[r2SCAN+rVV10] a rearranged form of bare β-Ga2O3(010), after adsorbing 10.2 H per nm², 1.37 nm² cell (remark: a rebuilt layer, which a real surface needn't reach; from a provisional projection): mean H-Ga ICOHP for added hydrogen bonded to 1 Ga = -6.22 eV, ICOBI_avg (H–Ga) for added H with 1 H–Ga bonds = 0.85